With AMSET without the carriers' screening of phonons (r²SCAN's bands fitted to HSE06's, with spin-orbit coupling), we obtain for Cu2HgSiTe4 (space group Pmn2_1) a polar optical phonon (POP) fraction of intrinsic hole scattering at 600 K of 94 %, an AMSET p-type PF_best/PF_worst at 600 K and the optimal doping for the best axis of 1.1, a maximum p-type power factor along the best axis at 600 K from AMSET of 17.0 μW/(cm K²), a p-type conductivity at p = 10¹⁹ cm⁻³ and 600 K (AMSET) of 61 S/cm and an AMSET-calculated mobility at 600 K for a hole concentration of 10¹⁹ cm⁻³ of 38 cm2/V·s. Calculations on LuCuO3 (space group Pnma) with AMSET without the carriers' screening of phonons (r²SCAN's bands fitted to HSE06's, with spin-orbit coupling) yield a polar optical phonon (POP) fraction of intrinsic hole scattering at 600 K of 89 %, an AMSET p-type PF_best/PF_worst at 600 K and the optimal doping for the best axis of 2.6, a maximum p-type power factor along the best axis at 600 K from AMSET of 5.9 μW/(cm K²), a p-type conductivity at p = 10¹⁹ cm⁻³ and 600 K (AMSET) of 1 S/cm and an AMSET-calculated mobility at 600 K for a hole concentration of 10¹⁹ cm⁻³ of 1 cm2/V·s. With AMSET without the carriers' screening of phonons (r²SCAN's bands fitted to HSE06's, with spin-orbit coupling), we obtain for kesterite Cu2ZnGeS4 (space group I-4) a polar optical phonon (POP) fraction of intrinsic hole scattering at 600 K of 94 %, an AMSET p-type PF_best/PF_worst at 600 K and the optimal doping for the best axis of 1.0, a maximum p-type power factor along the best axis at 600 K from AMSET of 30.0 μW/(cm K²), a p-type conductivity at p = 10¹⁹ cm⁻³ and 600 K (AMSET) of 25 S/cm and an AMSET-calculated mobility at 600 K for a hole concentration of 10¹⁹ cm⁻³ of 16 cm2/V·s. With AMSET without the carriers' screening of phonons (r²SCAN's bands fitted to HSE06's, with spin-orbit coupling), we obtain for Ag2HgSiTe4 (space group Pmn2_1) a polar optical phonon (POP) fraction of intrinsic hole scattering at 600 K of 95 %, an AMSET p-type PF_best/PF_worst at 600 K and the optimal doping for the best axis of 2.2, a maximum p-type power factor along the best axis at 600 K from AMSET of 8.9 μW/(cm K²), a p-type conductivity at p = 10¹⁹ cm⁻³ and 600 K (AMSET) of 33 S/cm and an AMSET-calculated mobility at 600 K for a hole concentration of 10¹⁹ cm⁻³ of 21 cm2/V·s. Calculations on Ga2Te5 (space group I4/m) (temperature: 600, bands: hse06, carriers: holes, doping: 19) with AMSET without the carriers' screening of phonons (r²SCAN's bands fitted to HSE06's, with spin-orbit coupling) yield a polar optical phonon (POP) fraction of intrinsic hole scattering at 600 K of 87 %, a polar optical phonon scattering rate of holes in the pure crystal at 600 K of 124.9 per ps, a p-type conductivity at p = 10¹⁹ cm⁻³ and 600 K (AMSET) of 34 S/cm and an AMSET thermopower at 600 K for 10¹⁹ cm⁻³ hole doping of 482 uV/K. Calculations on Cu7AgP16 (space group P1) (temperature: 600, bands: hse06, carriers: holes, doping: 19) with AMSET without the carriers' screening of phonons (r²SCAN's bands fitted to HSE06's, with spin-orbit coupling) yield a polar optical phonon (POP) fraction of intrinsic hole scattering at 600 K of 60 %, a polar optical phonon scattering rate of holes in the pure crystal at 600 K of 10.4 per ps, a p-type conductivity at p = 10¹⁹ cm⁻³ and 600 K (AMSET) of 122 S/cm and an AMSET thermopower at 600 K for 10¹⁹ cm⁻³ hole doping of 470 uV/K. With AMSET without the carriers' screening of phonons (r²SCAN's bands fitted to HSE06's, with spin-orbit coupling), we obtain for Y2Sc2Te3Se2S2 (space group P2/m) a polar optical phonon (POP) fraction of intrinsic hole scattering at 600 K of 79 %, an AMSET p-type PF_best/PF_worst at 600 K and the optimal doping for the best axis of 1000, a maximum p-type power factor along the best axis at 600 K from AMSET of 11.7 μW/(cm K²), a p-type conductivity at p = 10¹⁹ cm⁻³ and 600 K (AMSET) of 9 S/cm and an AMSET-calculated mobility at 600 K for a hole concentration of 10¹⁹ cm⁻³ of 5 cm2/V·s. Calculations on Rb2CdZn2Sn2Sb6 (space group I-42m) (temperature: 600, bands: hse06, carriers: holes, doping: 19) with AMSET without the carriers' screening of phonons (r²SCAN's bands fitted to HSE06's, with spin-orbit coupling) yield a polar optical phonon (POP) fraction of intrinsic hole scattering at 600 K of 81 %, a polar optical phonon scattering rate of holes in the pure crystal at 600 K of 50.0 per ps, a p-type conductivity at p = 10¹⁹ cm⁻³ and 600 K (AMSET) of 73 S/cm and an AMSET thermopower at 600 K for 10¹⁹ cm⁻³ hole doping of 463 uV/K. Calculations on Cu2TiTe3 (space group Imm2) (temperature: 600, bands: hse06, carriers: holes, doping: 19) with AMSET without the carriers' screening of phonons (r²SCAN's bands fitted to HSE06's, with spin-orbit coupling) yield a polar optical phonon (POP) fraction of intrinsic hole scattering at 600 K of 60 %, a polar optical phonon scattering rate of holes in the pure crystal at 600 K of 15.3 per ps and an AMSET thermopower at 600 K for 10¹⁹ cm⁻³ hole doping of 352 uV/K. With AMSET without the carriers' screening of phonons (r²SCAN's bands fitted to HSE06's, with spin-orbit coupling), we obtain for FeSi-type RuSi (space group P213) a polar optical phonon (POP) fraction of intrinsic hole scattering at 600 K of 94 %, an AMSET p-type PF_best/PF_worst at 600 K and the optimal doping for the best axis of 1.0, a maximum p-type power factor along the best axis at 600 K from AMSET of 129.7 μW/(cm K²), a p-type conductivity at p = 10¹⁹ cm⁻³ and 600 K (AMSET) of 62 S/cm and an AMSET-calculated mobility at 600 K for a hole concentration of 10¹⁹ cm⁻³ of 37 cm2/V·s. Calculations on α-SnS (temperature: 600, bands: hse06, carriers: holes, doping: 19) with AMSET without the carriers' screening of phonons (r²SCAN's bands fitted to HSE06's, with spin-orbit coupling) yield a polar optical phonon (POP) fraction of intrinsic hole scattering at 600 K of 87 %, a polar optical phonon scattering rate of holes in the pure crystal at 600 K of 125.9 per ps and an AMSET thermopower at 600 K for 10¹⁹ cm⁻³ hole doping of 391 uV/K. With AMSET without the carriers' screening of phonons (r²SCAN's bands fitted to HSE06's, with spin-orbit coupling), we obtain for ScSbTe3 (space group Pnma) a polar optical phonon (POP) fraction of intrinsic hole scattering at 600 K of 97 %, an AMSET p-type PF_best/PF_worst at 600 K and the optimal doping for the best axis of 39.6, a maximum p-type power factor along the best axis at 600 K from AMSET of 20.5 μW/(cm K²), a p-type conductivity at p = 10¹⁹ cm⁻³ and 600 K (AMSET) of 12 S/cm and an AMSET-calculated mobility at 600 K for a hole concentration of 10¹⁹ cm⁻³ of 7 cm2/V·s.